According to r²SCAN, Ge substituting for P (site 2 of 3) in Ga4BP5 (space group I-4m2) (1 in 25) has an a of 3.706 Å, a cell length c of 26.90 Å, an average nearest-neighbor distance at the 4-coordinate dopant site of 2.300 Å and a volumetric strain based on volume per atom of 0.429 %.

At the r²SCAN level, hexagonal AsHfRh (space group P-62m, No. 189) shows a N(E) within ~0.2 eV of EF of 0.363 states/eV per atom.

At the rVV10 level, monoclinic GaIn3SSe3 (space group Pm, No. 6) shows an enthalpy of formation of -0.5 eV atom⁻¹.

At the r²SCAN level, a (001)-oriented surface of orthorhombic Hf3InTi (space group Cmcm, No. 63) (6.5 Å thick layer) shows an E_surf of 1.8 J/m2.

At the rVV10 level, Vac_{Se}^{0} (next to 1 Sn and 2 Ta) in triclinic S4Se2Sn2Ta (space group P1, No. 1) (simulation box of 36 atoms) shows a N(E) within ~0.4 eV of EF of 0.326 states/eV per atom.

At the r²SCAN level, rhombohedral Ag3Se8SnY3 (space group R-3m, No. 166) shows an a of 8.191 Å and a cell length c of 19.71 Å.

At the HSE06 level, tetragonal MoW8 (space group I4/mmm, No. 139) (remark: doubtful: it includes the strain energy of another functional's geometry) shows an enthalpy of formation of 0.0 eV atom⁻¹.

According to HSE06, Sb_{Sn} in cubic Au4Sn3 (space group I-43d, No. 220) (1/12 substitution) has a substitutional energy of 0.3 eV.

According to LDA, a (100)-oriented surface of orthorhombic Ca3Zn (space group Pnma, No. 62) (11.8 Å thick layer) has a work function φ of 1.7 eV.

According to r2SCAN+D3(BJ), a sheet of PtSe2Br2 (space group C2/m) (3 layers) has an energy of cleavage of 0.3 J/m2.

According to r2SCAN+D3(BJ), hexagonal CW (space group P-6m2, No. 187) has a N(E) within ~0.4 eV of EF of 0.145 states/eV per atom.

According to r2SCAN+rVV10, a neutral Sb vacancy (7-fold site) in Ba7Sb4O (space group C2/m) (36-atom cell, from the pure elements) (remark: doubtful: it includes the strain energy of another functional's geometry) has a formation enthalpy of 3.6 eV.

According to HSE06, an ultrathin sheet of SSb4Te5 has a calculated largest gap near EF of 0.872 eV and a calculated energy gap between occupied and unoccupied states of 0.872 eV.

At the r²SCAN level, a (100)-oriented surface of tetragonal Au2BaBiSb (space group P4/nmm, No. 129) (9.9 Å thick layer) shows an E_surf of 0.5 J/m2.

At the r2SCAN+SOC level, B_{i}^{0} in monoclinic BiSc4SeTe2 (space group P2/m, No. 10) (simulation box of 32 atoms) shows a N(E) within ~0.4 eV of EF of 0.562 states/eV per atom.

According to r²SCAN, Vac_{La}^{0} in trigonal AgIn3La3Rh2 (space group P31m, No. 157) (27-atom simulation cell, with respect to the elemental phases) has a formation enthalpy of 3.1 eV.

At the MACE-MPA-0 (machine-learned potential) level, orthorhombic AuLa2Mg4Ni (space group Amm2, No. 38) shows an incompressibility of 52 GPa.

According to HSE06, a (001)-oriented surface of orthorhombic TiV3 (space group Cmcm, No. 63) (6.3 Å thick layer) (remark: doubtful: it includes the strain energy of another functional's geometry) has an E_surf of 2.4 J/m2.

At the SOGGA level, Cl_{O} in cubic Al2CuO4 (space group Fd-3m, No. 227) (1/16 substitution) shows a N(E) within ~0.4 eV of EF of 0.445 states/eV per atom, a spin polarization P close to the Fermi level of -58.48 %, a total spin moment per cell of 2.999 μ_B and a maximum spin magnetic moment on a single atom of 0.560 μ_B.

At the PBEsol level, monoclinic Cl6IRb (space group C2/m, No. 12) shows an a of 8.910 Å, a b lattice parameter of 9.148 Å and a cell length c of 7.268 Å.

According to HISS, orthorhombic Ge3Hf4SiTi2 (space group Amm2, No. 38) has a N(E) within ~0.4 eV of EF of 0.522 states/eV per atom and a formation energy referenced to the P4/mbm phases of Hf2TiSi2 and Hf2TiGe2 of 0.490 meV atom⁻¹.

At the LAK level, Ru_{Al} in orthorhombic perovskite AlO3Sc (1/8 substitution) shows a calculated energy gap between occupied and unoccupied states of 0.778 eV.

At the r²SCAN level, TaMn5 (space group Cmmm) (remark: doubtful) shows a volume of 13 Å3/atom.

According to HSE12s, Vac_{Rb}^{0} (10-fold site) in tetragonal F7NiRb3 (space group P4/mbm, No. 127) (simulation box of 44 atoms) has a calculated largest gap near EF of 3.166 eV, a calculated energy gap between occupied and unoccupied states of 0.046 eV, a total spin moment per cell of 0.944 μ_B and a maximum spin magnetic moment on a single atom of 0.477 μ_B.